DFT results

DFT-LDA run on Pt₂Zr₂Si₃Ge (space group Pmm2) (remark: doubtful: the cell and its end members may not have kept one structure) finished: alloy formation enthalpy from the Pmma parent compounds ZrPtSi₂ and ZrPtGe₂ = 1.500 meV per atom
DFT (PBEsol) run on copper gallium indium oxide (Cu₂GaInO₄) (space group P3̄m1), (112̄0)-oriented surface, 7.8 Å film finished: conduction band minimum below the vacuum level = 4.3 eV
DFT-LDA run on Mo4S3Te5 (space group Pm) finished: direction-averaged hole mass mh (harmonic mean) = 1.784 mₑ
DFT-LDA run on cadmium oxide (001) (space group Fm3̄m), 14.1 Å film (remark: doubtful) finished: work function = 5.2 eV
DFT (PBE) run on B2 IrAl (space group Pm-3m), (110) surface, 10.5 Å film (remark: doubtful: it includes the strain energy of another functional's geometry) finished: E_surf = 1.8 J/m^2
DFT (PBE) run on titanium platinum silicide (TiPtSi) (space group F4̄3m), (110)-oriented surface, 4.2 Å film finished: mean nearest-neighbor separation = 2.440 Å, film thickness (nucleus to nucleus) = 2.003 Å, separation of the closest pair of atoms = 2.413 Å
DFT (PBE) run on cadmium manganese zinc oxide (Cd₃MnZn₂O₆) (space group Cm) finished: calculated VBM–CBM gap = 0.0 eV
vdW-DF-cx run on L12 Pd₃Ti (space group Pm3̄m), titanium-site hafnium, 1 in 8 (remark: doubtful: it includes the strain energy of another functional's geometry) finished: substitutional energy = -0.9 eV